formula  space group  functional  optical reflectivity R at 450 nm [%]  optical reflectivity R at 550 nm [%]  optical reflectivity R at 633 nm [%]  optical reflectivity R at 650 nm [%]
intermetallic ZrTa3Ni2  Fmm2  r2SCAN meta-GGA  53  61  62  62
In6Ga8Sn  R-3  r2SCAN meta-GGA  75  80  81  80
Ca2ZnGe3 (calcium zinc germanide)  P6_3/mmc  r2SCAN meta-GGA  50  52  50  50
intermetallic MnRhAl2  P4/mmm  r2SCAN meta-GGA  49  53  57  57
Hf3C2N  P-3m1  r2SCAN meta-GGA  27  25  29  31
intermetallic ZrPd6Cu5  Cmmm  r2SCAN meta-GGA  62  58  60  60
intermetallic Ca2Rh3CuSn4  P-4m2  r2SCAN meta-GGA  43  56  59  62
intermetallic Au5Zn3  Immm  r2SCAN meta-GGA  61  71  78  80
intermetallic Sc5Au4Al  P4/mmm  r2SCAN meta-GGA  38  42  51  52
Y4BiSe2  Cmcm  r2SCAN+rVV10  29  40  44  45
intermetallic TiNbWZn  P4mm  r2SCAN meta-GGA  54  54  56  57
V6Mo5Sb (vanadium molybdenum antimonide)  Immm  r2SCAN meta-GGA  58  57  60  60
Bi  Im-3m  r2SCAN+rVV10  72  79  82  81
Zr5Pb3Sn  P63/mcm  r2SCAN meta-GGA  47  45  51  52
Eu2Os3B5  C2  r2SCAN meta-GGA  41  41  42  41
intermetallic Y6CuAl2  P4_2/mnm  r2SCAN meta-GGA  49  53  54  54
Li2ZrAs2 (lithium zirconium arsenide)  P-3m1  r2SCAN meta-GGA  24  44  47  46
BaYPdSe3 (barium yttrium palladium selenide)  P2_1/m  r2SCAN+rVV10  27  23  25  24
Nb5Si4 (niobium silicide)  P6_3/mcm  r2SCAN meta-GGA  47  53  55  57
NbAuZnGa  Pmmm  r2SCAN meta-GGA  44  42  43  43
ordered Sr0.5Ca0.5NiP  P-3m1  r2SCAN meta-GGA  43  48  52  54
AgCu2O4 (silver copper oxide)  I4_1/a  r2SCAN meta-GGA  55  43  38  37
intermetallic YPdIn2  Cmcm  r2SCAN meta-GGA  52  51  56  57
intermetallic YMgGa4  P-6m2  r2SCAN meta-GGA  69  62  66  67